[HISS] stannite-type CZGeS, with the lattice vectors of Cu2ZnSnS4: calculated energy band gap = 1.89 eV; vs experiment: unstrained Cu2ZnGeS4 (stannite, I-42m): band gap 2.25 eV (300 K, direct)
[LDA] Zn2IrMg in I-4m2: density of states within about 0.2 eV of the Fermi energy = 0.360 states/eV per atom, average Fermi velocity = 6.498 10⁵ m/s
[r²SCAN+D4] zinc indate in R3m: calculated energy band gap = 1.07 eV
[r²SCAN] VNbB2 in Amm2: D_calc = 6.693 g/cm³, mean nearest-neighbor separation = 2.072 Å, lattice constant a = 3.067 Å, b lattice parameter = 3.177 Å, unit-cell parameter c = 8.426 Å, average distance from the V site to its 7 nearest neighbors = 2.338 Å